Calculations on a surface F atom (bonded to 2 Hf, and to Zr of the adsorbate; 0.4 Å below the adsorbate-free surface's top heavy atom; F-Hf 2.13 to 2.18 Å, F-adsorbate Zr 2.26 Å) beside intact adsorbed Zr(NMe2)4 on fluorinated monoclinic HfO2(-111), with 18.3 F per nm² (coverage 0.76 per nm²) with HSE06 ΔSCF on r²SCAN+rVV10 geometries (remark: its lab check passed, but had no case like this; the surface is metastable, as it has a lower form; a bond of the surface opens) yield a F 1s binding energy (referenced to the vacuum level of the adsorbate-free surface, calibrated to one measured line) of 693.41 eV.